Crystal & Symmetry & Case & Theory & Atomic volume [Å^3/atom] \\
\hline
HfTa$_{2}$C (hafnium tantalum carbide) & Cmmm & ordering with Cmmm symmetry, 67% of pairs unlike & r²SCAN & 16.0 \\